Simulation summary

- C8H7Cl4N2O2 (P21/m, monoclinic), pressurized to 3 GPa: HSE06+D3(BJ) calculated bandgap energy 0.00 eV